DFT (PBEsol) predicts that a Pb-on-Ni substitution (Pb(Ni)) in ZrNi2Si2 [I4/mmm, No. 139] (1 in 10) has an electronic density of states near the Fermi level (within about 0.4 eV) of 0.455 states/eV per atom.
MN15-L predicts that Cu2C3S3 [P-1, No. 2] has an electronic density of states near the Fermi level (within about 0.4 eV) of 0.188 states/eV per atom.
hybrid DFT (HSE06) gives a P-on-As substitution (P(As)) (site 2 of 2) in La6GeAs3S2 [P-1, No. 2] (1 in 9) an electronic density of states near the Fermi level (within about 0.4 eV) of 0.205 states/eV per atom.
r2SCAN+D3(BJ) predicts that a Sb-on-Ru substitution (Sb(Ru)) in BaSrRu2O6 [I-42m, No. 121] (1 in 6) has an electronic density of states near the Fermi level (within about 0.4 eV) of 0.258 states/eV per atom, a spin polarization P close to the Fermi level of -70.91 %, a cell spin magnetic moment of 9.004 Bohr magnetons and a maximum local spin moment of 1.205 Bohr magnetons.
DFT (PBEsol) predicts that a neutral missing Rh atom (V(Rh)) in LaRh2B2N [I4/mmm, No. 139] (30-atom cell) has an electronic density of states near the Fermi level (within about 0.4 eV) of 0.255 states/eV per atom.
r2SCAN-L predicts that a Ta-on-Nb substitution (Ta(Nb)) in Hf2NbSb [P4/mmm, No. 123] (25% Ta) has an electronic density of states near the Fermi level (within about 0.4 eV) of 0.664 states/eV per atom.
DFT (PBEsol) predicts that FePd2Al4 [R-3m] has an electronic density of states near the Fermi level (within about 0.4 eV) of 0.472 states/eV per atom.
DFT (PBEsol) predicts that a neutral Co vacancy (site 1 of 4) in Hf2Co12P7 [P-6] (42-atom cell) has an electronic density of states near the Fermi level (within about 0.4 eV) of 0.736 states/eV per atom, a spin polarization P close to the Fermi level of -10.85 %, a cell spin magnetic moment of 6.977 Bohr magnetons and a maximum local spin moment of 0.682 Bohr magnetons.
rev-vdW-DF2 predicts that TiSn2PtS8 [P2/m, No. 10] has an electronic density of states near the Fermi level (within about 0.4 eV) of 0.212 states/eV per atom.
DFT (r2SCAN) gives a Si-on-Ga substitution (Si(Ga)) in Sc2ZnGa [P4/mmm, No. 123] (1 in 8) an electronic density of states near the Fermi level (within about 0.4 eV) of 0.564 states/eV per atom.
DFT (LDA) predicts that NpCuPO [P4/nmm, No. 129] has an electronic density of states near the Fermi level (within about 0.4 eV) of 1.283 states/eV per atom, a spin polarization P close to the Fermi level of 93.26 % and a maximum local spin moment of 2.660 Bohr magnetons.
DFT (r2SCAN) gives a Fe-on-Mn substitution (Fe(Mn)) (site 1 of 2) in Mn3Rh2Se8 [C2/m, No. 12] (1 in 6) (remark: not the ground state; doubtful: the average over energy may be far from the value at the Fermi level itself, and can even change the other way) an electronic density of states near the Fermi level (within about 0.4 eV) of 0.298 states/eV per atom and a spin polarization P close to the Fermi level of 34.00 %.
DFT (LDA) gives Te substituting for S (next to 1 Cu and 3 Ti) in Cu2Ti3CrS8 [R-3m] (1 in 16) (remark: not the ground state) an electronic density of states near the Fermi level (within about 0.4 eV) of 0.470 states/eV per atom and a maximum local spin moment of 2.906 Bohr magnetons.
DFT (r2SCAN) gives Y substituting for La (14-fold site) in La6RhTe2 [P31m] (1 in 18) an electronic density of states near the Fermi level (within about 0.4 eV) of 1.000 states/eV per atom.
DFT (r2SCAN) predicts that TaMoN [P4/nmm, No. 129] has an electronic density of states near the Fermi level (within about 0.4 eV) of 0.259 states/eV per atom.
r2SCAN+rVV10 predicts that a neutral vanadium-on-Ti antisite defect in TiV2N [P4/nmm, No. 129] (32-atom cell) has an electronic density of states near the Fermi level (within about 0.4 eV) of 0.753 states/eV per atom.